We ran RPBE//r2SCAN+rVV10 on the reaction O-H* + O-SiH(NMe2)2* → (O)2SiH(NMe2)* + HNMe2 (later ligand exchange; following O-H* + SiH(NMe2)3 → O-SiH(NMe2)2* + HNMe2; the grafted Si is bonded to one O of the surface) on hydroxylated monoclinic HfO2(001), with 7.6 bridging OH per nm² (1.06 nm² cell) (remark: r2SCAN+rVV10 missed its lab check on barriers; a higher saddle may lie on the way; a lower path may exist) and found that its activation energy is 0.70 eV.

When the reaction N-GaEt2* + N2H4 → N-GaEt(NHNH2)* + C2H6 (co-reactant's ligand exchange; following N-H* + GaEt3 → N-GaEt2* + C2H6; the grafted Ga is bonded to one N and one NH2 of the surface) on β-Si₃N₄(0001) with respective NH₂ and NH surface densities of 6.0 and 6.0 nm⁻² (1.50 nm² surface cell) is calculated with RPBE//r2SCAN+rVV10 (remark: r2SCAN+rVV10 missed its lab check on barriers), the E(TS) − E(adsorbed reactants) is 1.62 eV, the ΔETS (vs. separated reactants) is 1.54 eV and the Eb,rev from an intermediate state is 2.21 eV.

We ran rev-vdW-DF2//r2SCAN+rVV10 on the etch step H2O2(g) → H2O (near the surface, with no covalent bond to it) + O (on a further Si), with the surface's Si-Si parted, and Si-H formed (the first reaction of H2O2 near the Si-Si back bond of (*Si)3Si(OH)) on Si(111), with one H on each top Si atom (1.15 nm² cell) (remark: r2SCAN+rVV10 missed its lab check on barriers; another bond may react more easily) and found that its E(TS) − E(adsorbed reactants) is 0.57 eV, its ΔETS vs. isolated reactants is 0.15 eV and its reverse activation barrier is 3.30 eV.

We ran r2SCAN+rVV10 on the etch step CH2F2(g) → CH2F (on 1 Ge) + F (on 1 Si) (CH2F2 breaking its C-F bond) on bare Si0.5Ge0.5(100), with buckled dimers (p(2×2)) (1.22 nm² cell) (remark: not checked against measurements; one random arrangement of the alloy) and found that its E(TS) − E(adsorbed reactants) is 0.24 eV, its ΔETS vs. isolated reactants is -0.04 eV, its reverse activation barrier is 2.49 eV and its overall reaction barrier, taken as the greatest climb from any state to one after it is 0.24 eV.

When the reaction O-H* + AlCl3 → O-AlCl2* + HCl (first ligand exchange) on monoclinic ZrO₂(-111) hydroxylated to 4.5 bridging OH/nm² (1.33 nm² surface cell) is calculated with RPBE//r2SCAN+rVV10 (remark: r2SCAN+rVV10 missed its lab check on barriers; no saddle was found), the E(TS) − E(adsorbed reactants) is 0.93 eV.

We ran rev-vdW-DF2//r2SCAN+rVV10 on the reaction Zn(C2H5)2(g) → ZnC2H5* + C2H5* (dissociative adsorption; ZnC2H5 goes to the P atom and C2H5 to the In atom) at two top atoms that face each other across a trough (bare In and bare P) on pristine InP(110) (1.47 nm² surface cell) (remark: r2SCAN+rVV10 missed its lab check on barriers) and found that its E(TS) − E(adsorbed reactants) is 0.16 eV, its ΔETS (vs. separated reactants) is -0.69 eV, its activation energy of the backward reaction is 0.22 eV and its overall Ea (max. rise from any state to a later state) is 0.16 eV.

When the ligand transfer O* + SiF4 → O-SiF3* + F*, which hands F to a top Mg atom (originally bonded to 5 O) on MgO(100) at zero adsorbate coverage (surface unit cell of 1.41 nm²) is calculated with ωB97M-V//r2SCAN+rVV10 (remark: not checked against measurements; a higher saddle may lie on the way; a lower path may exist; the saddle covers only a later part of the step; the saddle may be that of another motion), the forward activation barrier starting from the adsorbed reactant is 2.05 eV, the ΔETS (relative to the separated reactants) is 0.18 eV and the overall activation barrier (maximum energy increase from any state to a subsequent one) is 2.05 eV.

We ran rev-vdW-DF2//r2SCAN+rVV10 on the etch step *OH + *OH → *O + H2O(g) (H2O forming from OH and a neighbouring OH; once the site has reacted with 2 HBr) on ZnO(10-10) (wurtzite, P6_3mc, clean surface) (1.34 nm² supercell) (remark: not checked against measurements; the initial surface may have a lower form) and found that its activation energy is 1.89 eV and its backward barrier from the surface-bound products is 0.76 eV.

We ran RPBE//r2SCAN+rVV10 on the reaction In-O-H* + SiMe3(NMe2) → In-O-SiMe3* + HNMe2 (next cycle's ligand exchange; following O-H* + InMe3 → O-InMe2* + CH4 and then O-InMe2* + H2O → O-InMe(OH)* + CH4 and then O-InMe(OH)* + H2O → O-In(OH)2* + CH4; the grafted In is bonded to one O and one OH of the surface) on α-cristobalite SiO₂(101) at a hydroxyl coverage of 4.9 nm⁻² (one OH per silanol Si) (1.63 nm² surface cell) (remark: r2SCAN+rVV10 missed its lab check on barriers; a higher saddle may lie on the way; a lower path may exist; the saddle covers only a later part of the step; the starting surface has a lower form) and found that its E(TS) − E(adsorbed reactants) is 0.73 eV, its ΔETS (vs. separated reactants) is 0.90 eV and its maximum rise in energy from any state to a later one on the full reaction and desorption profile is 0.90 eV.

We ran HSE06-D3(BJ)//r2SCAN+rVV10 on the etch step (*C)2(*CH)CH + CH3(g) → (*C)2(*CH)C• + CH4(g) (CH3• taking H) on diamond(100)-(2×1), with one H on each dimer atom (1.01 nm² supercell) (remark: this method missed its lab check on barriers; semilocal DFT tends to lower or remove radicals' barriers) and found that its E(TS) − E(adsorbed reactants) is 0.45 eV, its ΔETS vs. isolated reactants is 0.33 eV and its backward barrier from the surface-bound products is 0.58 eV.

We ran r2SCAN+rVV10 on the reaction As-Se + HF → As-F + H-Se of one molecule with one As-Se bond in As₂Se₃ with an amorphous structure (at the bond site of the lowest-energy saddle point identified) (remark: barely checked against measurements; a learned potential made the glass; probably about 0.2 eV too low, to judge by coupled cluster on molecules) and found that its activation energy relative to the molecule's lowest-energy state next to the bond is 0.82 eV.

We ran HSE06-D3(BJ)//r2SCAN+rVV10 on the reaction O-H* + Sn(hmds)2 → O-Sn(hmds)* + SiMe3(NHSiMe3) (first ligand exchange; hmds = bis(trimethylsilyl)amido) on hydroxylated rutile SnO₂(110) with 4.7 on-top OH and 4.7 bridging OH per square nanometre (surface cell area 1.29 nm²) (remark: r2SCAN+rVV10 missed its lab check on barriers; crowded by its periodic images; other bonds change too; sensitive to the slab's thickness) and found that its surface reaction barrier from the adsorbed reactant, E_act is 0.45 eV, its energy of the transition state above the separated reactants is -0.89 eV and its backward barrier from the adsorbed products is 1.09 eV.

We ran RPBE//r2SCAN+rVV10 on the reaction C2H5* + H* → C2H6(g) (recombinative desorption) at two bonded surface atoms (In-C2H5 and As-H) on otherwise uncovered (110) surface of InAs (surface cell area 1.57 nm²) (remark: r2SCAN+rVV10 missed its lab check on barriers) and found that its activation energy is 1.42 eV and its backward barrier from the adsorbed products is 2.23 eV.

We ran RPBE//r2SCAN+rVV10 on the ligand transfer F* + AlCl(CH3)2 → Cl* + AlF(CH3)2, which hands Cl to a top Sc atom (originally bonded to 6 F) on sixfold-coordinated site on ScF₃(100) (surface unit cell of 1.62 nm²) (remark: r2SCAN+rVV10 missed its lab check on barriers; a higher saddle may lie on the way; a lower path may exist) and found that its forward activation barrier starting from the adsorbed reactant is 0.82 eV, its ΔETS (relative to the separated reactants) is -0.07 eV, its backward barrier from the adsorbed product state is 1.18 eV and its effective activation energy Ea,eff (largest uphill climb from any state to a later one, desorption included) is 1.37 eV.

When the reaction Ge-H* + Ti(NMe2)4 → Ge-NMe2* + TiH(NMe2)3 (ligand's swap with surface hydrogen) on dimerized Ge(100)-(2×1), θ(H) = 1 ML, one H on every dimer atom (surface cell area 1.28 nm²) is calculated with rev-vdW-DF2//r2SCAN+rVV10 (remark: not checked against measurements; a lower path may exist), the surface reaction barrier from the adsorbed reactant, E_act is 0.98 eV, the energy of the transition state above the separated reactants is 0.41 eV, the barrier for the back reaction out of an intermediate is 0.15 eV and the maximum uphill energy along the full pathway through desorption, from any state to any later one is 1.42 eV.

When the reaction Se-Se + HBr → Se-Br + H-Se of one molecule with one Se-Se bond in GeSe₂ with an amorphous structure (at the bond site of the lowest-energy saddle point identified) is calculated with r2SCAN on r2SCAN+rVV10 geometries (remark: barely checked against measurements; a learned potential made the glass; probably about 0.2 eV too low, to judge by coupled cluster on molecules), the activation energy relative to the molecule's lowest-energy state next to the bond is 1.13 eV.

We ran HSE06-D3(BJ)//r2SCAN+rVV10 on the ligand transfer F* + Al(CH3)3 → CH3* + AlF(CH3)2, which hands CH3 to a top Hf atom (originally bonded to 6 F; already with 2 CH3 in place of as many F) on (100)-oriented HfF₄ surface (surface unit cell of 1.52 nm²) (remark: r2SCAN+rVV10 missed its lab check on barriers; a higher saddle may lie on the way; a lower path may exist; the barrier may be largely the molecule's release from another site; the saddle covers only part of the step; the saddle may be that of another motion) and found that its forward activation barrier starting from the adsorbed reactant is 1.81 eV and its ΔETS (relative to the separated reactants) is 0.51 eV.

When the reaction Si2Cl6 → SiCl3* + SiCl3* (dissociative adsorption; SiCl3 = trichlorosilyl) on adsorbate-free amorphous InGaZnO₄ (1.16 nm² surface cell) is calculated with RPBE//r2SCAN+rVV10 (remark: r2SCAN+rVV10 missed its lab check on barriers; a barrierless path may exist; one patch of a glass that a learned potential made), the energy barrier, largest rise from a minimum to a saddle point is 0.12 eV, the ΔETS (vs. separated reactants) is 0.55 eV, the activation energy of the backward reaction is 1.71 eV and the overall Ea (max. rise from any state to a later state) is 0.55 eV.

We ran rev-vdW-DF2//r2SCAN+rVV10 on the reaction O-H* + TiCl4 → O-TiCl3* + HCl (first ligand exchange) on amorphous Al2O3 with 7.2 OH per nm² (1.11 nm² cell) (remark: r2SCAN+rVV10 missed its lab check on barriers; a lower path may exist; one patch of a glass that a learned potential made; other bonds change too) and found that its surface reaction barrier from the adsorbed reactant, E_act is 0.55 eV, its energy of the transition state above the separated reactants is -0.73 eV, its backward barrier from the adsorbed products is 0.31 eV and its maximum uphill energy along the full pathway through desorption, from any state to any later one is 0.55 eV.

When the etch step *TaOCl + *Cl → TaOCl2(g) (the Ta is an adatom, and takes Cl from the terrace) on Ta(110) with 0.8 Cl per nm² on its terrace (1.23 nm² cell) is calculated with rev-vdW-DF2//r2SCAN+rVV10 (remark: not checked against measurements; a higher saddle may lie on the way), the activation energy is 0.78 eV and the backward barrier from the adsorbed product state is 0.18 eV.

When the reaction H2O(g) → OH* + H* (dissociative adsorption; OH goes to the In atom and H to the N atom) at two bonded surface atoms (bare In and bare N) on clean (11-20) surface of InN (surface cell area 1.40 nm²) is calculated with r2SCAN+rVV10 (remark: this method missed its lab check on barriers; a higher saddle may lie on the way), the surface reaction barrier from the adsorbed reactant, E_act is 0.93 eV, the energy of the transition state above the separated reactants is -0.51 eV and the barrier for the reverse reaction is 1.12 eV.

We ran HSE06-D3(BJ)//r2SCAN+rVV10 on the reaction NH2* + N2H4 → NHNH2* + NH3 (surface group's replacement) on GaN(10-10) with Ga-NH₂ and N-H surface groups, one on each top Ga and N atom (surface cell area 0.99 nm²) (remark: not checked against measurements; a lower path may exist) and found that its surface reaction barrier from the adsorbed reactant, E_act is 1.92 eV, its energy of the transition state above the separated reactants is 1.32 eV and its backward barrier from the adsorbed products is 1.71 eV.

When the reaction NMe2* → MeN=CH2* + H* (ligand's decomposition on a metal; following HNMe2 → NMe2* + H) on bare Pt(111) surface (surface cell area 1.07 nm²) is calculated with RPBE//r2SCAN+rVV10 (remark: its electronic state is in doubt), the activation energy is 0.29 eV and the barrier for the reverse reaction is 0.71 eV.

We ran rev-vdW-DF2//r2SCAN+rVV10 on the reaction N2H4(g) → N2H3* + H* (dissociative adsorption; N2H3 goes to the Al adatom and H to the N rest atom) at an adatom and the nearest rest atom (bare Al and bare N) on AlN(000-1)-(2×2)-Al_ad, clean surface (surface cell area 1.00 nm²) (remark: r2SCAN+rVV10 missed its lab check on barriers) and found that its surface reaction barrier from the adsorbed reactant, E_act is 0.46 eV, its energy of the transition state above the separated reactants is -1.56 eV and its barrier for the reverse reaction is 1.37 eV.